Calculated properties

ordered CsPbCl1.5Br1.5 [No. 115] was studied in PET-OMAD-S (machine-learned potential), where its lowest Γ-point phonon frequency excluding acoustic modes (imaginary reported as negative) equals -34.05 cm-1. cubic V3Si (+1% (111) biaxial strain) was studied in DFT-LDA, where its lowest Γ-point phonon frequency excluding acoustic modes (imaginary reported as negative) equals 143.1 cm-1. Ga2CS [No. 160] (ε = +2% along [0001], all other strain components zero) was studied in PET-OMat-S (machine-learned potential), where its lowest Γ-point phonon frequency excluding acoustic modes (imaginary reported as negative) equals 96.03 cm-1. K2NiO2 [I4/mmm] (-2.4% biaxial strain in the (001) plane) was studied in PW91, where its lowest Γ-point phonon frequency excluding acoustic modes (imaginary reported as negative) equals 96.74 cm-1. wurtzite GaAs [P63mc] (+1.5% uniaxial strain along [0001], other dimensions held) was studied in GFN1-xTB (tight binding), where its lowest Γ-point phonon frequency excluding acoustic modes (imaginary reported as negative) equals 48.77 cm-1. SrZrO3 [No. 221] (at 20 GPa) was studied in MACE-MPA-0 (machine-learned potential), where its lowest Γ-point phonon frequency excluding acoustic modes (imaginary reported as negative) equals -57.74 cm-1. Within DFT (r2SCAN), ScInN2 [P4/mmm] is found to have a lowest Γ-point phonon frequency excluding acoustic modes (imaginary reported as negative) of 169.3 cm-1. Within PBE+D3(BJ), ordered W0.5Mo0.5S2 [No. 187] (+0.75% (0001) biaxial strain) is found to have a lowest Γ-point phonon frequency excluding acoustic modes (imaginary reported as negative) of 32.10 cm-1 and an average high-frequency dielectric constant of 12.28. TiO2-II (+1.6% uniaxial strain parallel to [001]) was studied in DFT (PBEsol), where its lowest Γ-point phonon frequency excluding acoustic modes (imaginary reported as negative) equals 141.9 cm-1, its average high-frequency dielectric constant equals 7.583 and its long-wavelength index of refraction (isotropic average) equals 2.754. When unstrained TiO2 (anatase, I41/amd) is measured, the refractive index is 2.5 (rounded value). When unstrained TiO2 (rutile, P42/mnm) is measured, the electronic permittivity is 7.37 (weighted mean over directions). Ba2TiSnO6 [No. 25] ((001) biaxial strain, ε∥ = +2%, ε⊥ = 0) was studied in DFT (PBE), where its lowest Γ-point phonon frequency excluding acoustic modes (imaginary reported as negative) equals -284.9 cm-1, its average high-frequency dielectric constant equals 5.300 and its long-wavelength index of refraction (isotropic average) equals 2.302. SrPbTi2O6 [No. 123] (+1.5% (001) biaxial strain) was studied in DFT (PBEsol), where its lowest Γ-point phonon frequency excluding acoustic modes (imaginary reported as negative) equals -186.9 cm-1. β-GaSe (+1% (0001) biaxial strain) was studied in PBE+D3(BJ), where its lowest Γ-point phonon frequency excluding acoustic modes (imaginary reported as negative) equals 17.48 cm-1. KLuS2 [No. 166] ((10-10) biaxial strain, ε∥ = +3%, ε⊥ = 0) was studied in DFT (r2SCAN), where its lowest Γ-point phonon frequency excluding acoustic modes (imaginary reported as negative) equals 82.81 cm-1, its average high-frequency dielectric constant equals 4.396 and its long-wavelength index of refraction (isotropic average) equals 2.097. PbMg2Se3 [No. 164] was studied in DFT (PBE), where its lowest Γ-point phonon frequency excluding acoustic modes (imaginary reported as negative) equals 55.29 cm-1. Within PBE+D3(BJ), ZrSiTe [No. 129] is found to have a lowest Γ-point phonon frequency excluding acoustic modes (imaginary reported as negative) of 87.07 cm-1. Sn3Ge5Si4 [No. 156] was studied in PET-MAD-S 1.6 (machine-learned potential), where its lowest Γ-point phonon frequency excluding acoustic modes (imaginary reported as negative) equals 33.64 cm-1.